Q: What does r2SCAN+rVV10 give for L-Mg2NF(001)/tetragonal Sr2ZnN2(001)?
A: The interfacial work of separation is 0.88 J/m2, the closest atomic contact across the interface is 2.05 angstrom and the interfacial dipole is 1.34 eV.

Task: estimate the r2SCAN+rVV10 with HSE06 band edges result for cubic LaAlO3(100)/orthorhombic Ag2O3(010).
Answer: valence band lineup (LaAlO3 measured from Ag2O3) 0.38 eV and conduction band lineup (LaAlO3 measured from Ag2O3) 3.54 eV

Task: estimate the r²SCAN result for a Rh2Ge contact on Ga2AsP(110).
Answer: interface energy 0.66 J/m2

Q: What does r2SCAN+rVV10 give for cubic CsBr(110)/tetragonal SrAu2O4(100)?
A: The interfacial work of separation is 0.62 J/m2, the closest atomic contact across the interface is 2.44 angstrom and the interfacial dipole is -1.29 eV.

Task: estimate the r²SCAN result for a RhSn2 contact on 3C-SiC(001).
Answer: interface energy 1.15 J/m2

Q: What does r2SCAN+rVV10 give for Pnma Ir3Si4(100) on Cmcm CaSO4(001) (remark: this method failed a lab check: work of separation)?
A: The interfacial work of separation is 0.67 J/m2.

Q: What does r2SCAN with hybrid band edges give for a-Ga0.6Lu0.4O1.5 on 4H-SiC (remark: a learned potential made the glass; this method failed a lab check: barrier for electrons)?
A: The conduction band lineup (Ga0.6Lu0.4O1.5 measured from 4H-SiC) is -0.245 eV.

Q: What does r2SCAN+rVV10 give for P63/mmc Ti2InN(0001) on P21/m TaSe3(10-1)?
A: The interfacial work of separation is 2.57 J/m2, the closest atomic contact across the interface is 2.36 angstrom and the contact potential V_c is -0.39 eV.